Computed values

Compound; Symmetry; Method; Remark; Result
Y6MgIn5; Cmmm; r2SCAN meta-GGA; -; cell volume per atom 26 Å³ per atom
intermetallic Sc3CoIn3Sn2; P-62m; r2SCAN meta-GGA; -; "indium 5p occupation number per atom 2.3; centroid of the occupied In 5p PDOS (E_F = 0) -3.68 eV; tin 5s occupation number per atom 1.3; centroid of the occupied Sn 5s PDOS (E_F = 0) -8.18 eV; tin 5p occupation number per atom 3.1; centroid of the occupied Sn 5p PDOS (E_F = 0) -3.07 eV"
La7SiBi2N2; I4/mmm; r²SCAN+rVV10; -; "reflection dip wavelength λ_dip 740 nm; reflectance R(λ_dip) 33 %"
intermetallic IrZnIn; Imma; r2SCAN meta-GGA; metallic, and in good metals electrons carry most of the heat; "B/G 2.19; speed of longitudinal sound waves 4.48 km/s; S-wave velocity V_S 2.39 km/s; mean acoustic wave velocity 2.67 km/s; Debye temp. 296 K; κ_ph,min 0.72 W m⁻¹ K⁻¹"
Sr2Rh6P5 (strontium rhodium phosphide); I4/mmm; r2SCAN meta-GGA; -; "elastic stiffness C11 235 GPa; elastic stiffness C12 113 GPa; elastic stiffness C13 64.5 GPa; elastic stiffness C33 115 GPa; elastic stiffness C44 29.0 GPa; elastic stiffness C66 123 GPa"
LaCdSnH (lanthanum cadmium tin hydride); P4/nmm; r2SCAN meta-GGA; -; "EFG V_zz (La) 5.59 ×10²¹ V/m²; La-site field-gradient asymmetry parameter 0.00; La quadrupolar coupling magnitude 27.9 MHz; highest La NQR frequency 5.97 MHz; EFG V_zz (Cd) -4.61 ×10²¹ V/m²; Cd-site field-gradient asymmetry parameter 0.00"
Ba6Rh2As (barium rhodium arsenide); C2/m; r²SCAN+rVV10; -; B_0 26 GPa
intermetallic V8Al; I4/mmm; r2SCAN meta-GGA; -; B_0 140 GPa